{"formula": "adsorbed CH₃CCH on Si-terminated CoSi₂(111)", "xc": "optB88-vdW//rev-vdW-DF2", "remark": "the same calculation in rev-vdW-DF2 missed its lab check", "energy of adsorption (negative = exothermic) [eV]": -2.28, "E_f (vs. CH₄(g), H₂(g)) [eV]": 2.49}
{"formula": "the reaction CH2C(O)O* + O* → CHC(O)O* + OH* on Ru(10-15)", "xc": "harmonic transition-state theory on r2SCAN+rVV10//rev-vdW-DF2", "remark": "the same calculation in rev-vdW-DF2 missed its lab check on barriers", "log10 of the forward rate constant in s⁻¹ at 200 °C, per site at unit coverages": -1.4, "log10 of the forward rate constant in s⁻¹ at 300 °C, per site at unit coverages": 1.2, "log10 of the forward rate constant in s⁻¹ at 400 °C, per site at unit coverages": 3.0, "300 °C reverse rate constant per site at unit coverages, log10(k/s⁻¹)": 2.9}